First-principles data

[DD-r²SCAN] anatase (titania), Va_Ti, net spin 1 μB at charge -1 and 0 μB at charge -2, in a metastable form at charge -2 (remark: one charge is never the lowest (negative U); the host also self-traps holes; such barriers missed their lab check, and real ones can be far lower): Marcus capture barrier (hole capture at charge -2) = 0.14 eV
[DD-r²SCAN] beta-Ga2O3 [C2/m], S on O's site next to a vacancy of O, on the O site with 3 Ga neighbours at a mean 1.91 Å and the O site with 4 Ga neighbours at a mean 2.01 Å, net spin 1 μB at charge +3 and 0 μB at charge +2 (remark: one charge is never the lowest (negative U); the same atoms are lower as another defect; the pair isn't bound at some charges; such barriers missed their lab check, and real ones can be far lower): Marcus capture barrier (electron capture at charge +3) = 1.98 eV
[HISS] elemental silicon, Ga_Si-Ga_Si complex, net spin 0 μB at charge 0 and 1 μB at charge -1 (remark: such barriers missed their lab check, and real ones can be far lower): Marcus capture barrier (electron capture at charge 0) = 0.08 eV, Marcus capture barrier (hole capture at charge -1) = 0.08 eV
[DD-r²SCAN] gallium(III) nitride, Mg_Ga-Li_Ga complex, net spin 2 μB at charge +1 and 1 μB at charge 0 (remark: the same atoms are lower as another defect; from an extrapolated curve; such barriers missed their lab check, and real ones can be far lower): Marcus capture barrier (electron capture at charge +1) = 0.89 eV, classical capture barrier from the configuration-coordinate curves (hole capture at charge 0) = 0.01 eV, Marcus capture barrier (hole capture at charge 0) = 0.01 eV
[DD-r²SCAN] 4H-SiC [P63mc], P on Si's site next to a vacancy of C, on the quasi-cubic site of C and the quasi-cubic site of Si, net spin 0 μB at charge +1 and 1 μB at charge 0, in a metastable form at charge +1 (remark: the carrier changes its orbital on the way; such barriers missed their lab check, and real ones can be far lower): Marcus capture barrier (electron capture at charge +1) = 0.31 eV, Marcus capture barrier (hole capture at charge 0) = 1.22 eV
[HISS] α-aluminium oxide, Alᵢ, net spin 0 μB at charge -1 and 1 μB at charge -2, in a metastable form at charge -1 (remark: a lower electronic state was found; from an extrapolated curve; such barriers missed their lab check, and real ones can be far lower): Marcus capture barrier (electron capture at charge -1) = 0.14 eV
[DFT-HSE06] aluminium arsenide, O_As, net spin 0 μB at charge +1 and 1 μB at charge 0 (remark: other motions may carry the capture; such barriers missed their lab check, and real ones can be far lower): Marcus capture barrier (electron capture at charge +1) = 0.02 eV
[DFT-HSE06] β-Si3N4 [P63/m], interstitial Ta, net spin 3 μB at charge +2 and 2 μB at charge +1 (remark: such barriers missed their lab check, and real ones can be far lower): Marcus capture barrier (electron capture at charge +2) = 1.70 eV, classical capture barrier from the configuration-coordinate curves (hole capture at charge +1) = 2.00 eV
[DD-r²SCAN] diamond-cubic Ge [Fd-3m], B on Ge's site next to a vacancy of Ge, net spin 0 μB at charge -1 and 1 μB at charge -2 (remark: the spin is unsure; the pair isn't bound at some charges; other motions may carry the capture; depends on the cell's size; such barriers missed their lab check, and real ones can be far lower): Marcus capture barrier (hole capture at charge -2) = 0.74 eV
[DFT-r2SCAN] HfZrO4 [Pc], interstitial N, net spin 1 μB at charge +2 and 0 μB at charge +1, in a metastable form at charge +1 (remark: from an extrapolated curve; such barriers missed their lab check, and real ones can be far lower): Marcus capture barrier (electron capture at charge +2) = 0.88 eV
[DFT-HSE06] A-type lanthanum(III) oxide, Oᵢ, net spin 1 μB at charge -1 and 0 μB at charge -2 (remark: one charge is never the lowest (negative U); the carrier changes its orbital on the way; the host also self-traps holes; such barriers missed their lab check, and real ones can be far lower): Marcus capture barrier (hole capture at charge -2) = 0.02 eV
[DD-r²SCAN] rutile stannic oxide, Ni_Sn, net spin 0 μB at charge 0 and 1 μB at charge -1, in a metastable form at charge -1 (remark: a lower electronic state was found; such barriers missed their lab check, and real ones can be far lower): Marcus capture barrier (electron capture at charge 0) = 0.58 eV, classical capture barrier from the configuration-coordinate curves (hole capture at charge -1) = 0.10 eV, Marcus capture barrier (hole capture at charge -1) = 0.08 eV
[HISS] indium gallium zinc oxide [P2/m, no. 10], Hᵢ-Va_In complex, with its cations ordered, on the In site with 6 O neighbours at a mean 2.19 Å, net spin 2 μB at charge +2 and 1 μB at charge +1 (remark: the same atoms are lower as another defect; one vibration describes it poorly; other motions may carry the capture; from an extrapolated curve; such barriers missed their lab check, and real ones can be far lower): Marcus capture barrier (electron capture at charge +2) = 0.07 eV
[DD-r²SCAN] cubic indium sesquioxide, Va_In-Ga_In complex, on the In site with 6 O neighbours at a mean 2.19 Å and the In site with 6 O neighbours at a mean 2.19 Å, net spin 3 μB at charge +2 and 2 μB at charge +1 (remark: the same atoms are lower as another defect; such barriers missed their lab check, and real ones can be far lower): Marcus capture barrier (electron capture at charge +2) = 0.37 eV
[DFT-r2SCAN] zinc blende ZnS, P_S, net spin 1 μB at charge +2 and 0 μB at charge +1 (remark: one charge is never the lowest (negative U); the spin is unsure; one charge would lose its carrier to a band; from an extrapolated curve; such barriers missed their lab check, and real ones can be far lower): Marcus capture barrier (hole capture at charge +1) = 0.35 eV
[DD-r²SCAN] zinc-blende GaAs [F-43m], Cl on As's site, net spin 1 μB at charge +1 and 0 μB at charge 0 (remark: one charge is never the lowest (negative U); one vibration describes it poorly; from an extrapolated curve; such barriers missed their lab check, and real ones can be far lower): Marcus capture barrier (electron capture at charge +1) = 0.08 eV, classical capture barrier from the configuration-coordinate curves (hole capture at charge 0) = 0.03 eV, Marcus capture barrier (hole capture at charge 0) = 0.00 eV
[DFT-HSE06] tetragonal strontium titanium oxide, Cu_Ti, net spin 2 μB at charge -1 and 1 μB at charge -2 (remark: depends on the cell's size; may include a distortion of the host itself; such barriers missed their lab check, and real ones can be far lower): Marcus capture barrier (electron capture at charge -1) = 0.32 eV, classical capture barrier from the configuration-coordinate curves (hole capture at charge -2) = 0.02 eV, Marcus capture barrier (hole capture at charge -2) = 0.02 eV
[DD-r²SCAN] cadmium(II) telluride, Sb_Cd, net spin 0 μB at charge +1 and 1 μB at charge 0 (remark: other motions may carry the capture; one vibration describes it poorly; from an extrapolated curve; such barriers missed their lab check, and real ones can be far lower): Marcus capture barrier (hole capture at charge 0) = 0.13 eV
[HISS] gallium(III) phosphide, As_Ga, net spin 0 μB at charge 0 and 1 μB at charge -1 (remark: from an extrapolated curve; such barriers missed their lab check, and real ones can be far lower): Marcus capture barrier (electron capture at charge 0) = 0.07 eV
[HISS] monoclinic HfO2 [P21/c], Sc on Hf's site next to a vacancy of O, on the O site with 3 Hf neighbours at a mean 2.08 Å, net spin 0 μB at charge +1 and 1 μB at charge 0, in a metastable form at charge 0 (remark: such barriers missed their lab check, and real ones can be far lower): Marcus capture barrier (electron capture at charge +1) = 0.04 eV